With binary-encounter-Bethe (BEB) theory on G0W0 levels//ωB97X-D3(BJ), we obtain for gaseous MoO2Cl2(NMe3) (name: dichlorodioxo(trimethylamine)molybdenum) (remark: not checked against measurements) a total electron-impact ionization cross section at 12 eV of 0.435 Å², a total electron-impact ionization cross section at 15 eV of 2.83 Å², a total electron-impact ionization cross section at 20 eV of 8.43 Å², a total electron-impact ionization cross section at 30 eV of 16.5 Å², a total electron-impact ionization cross section at 50 eV of 23.5 Å² and a total electron-impact ionization cross section at 70 eV of 25.2 Å².

With optB86b-vdW on r²SCAN geometries, we obtain for Li_W in ditungsten carbide (P-31m, trigonal) (remark: not checked against measurements) a solution energy (against bulk Li and bulk W) of -0.02 eV.

Calculations on F_Te in cubic cadmium telluride (charge state +1, C_2v symmetry) with r²SCAN yield a mean distance from F to 2 Cd neighbours (for the defect's F, 64-site cell, one k-point) of 2.212 Å and a net spin moment of 0 μB.

With r²SCAN, we obtain for Co_Al substitutional defect at the coincidence-site interface of NiAl(110) and cubic (3C) SiC(111) with Si termination (solute on the most open Al site, one per 1.16 nm², 10:14 cell match, 10.9° rotation, SiC strain 1.4% and -0.6%) (remark: not checked against measurements; an idealized interface, with no sites tried inside the SiC) a segregation energy from a substitutional site in bulk NiAl (negative if bound) of -0.21 eV.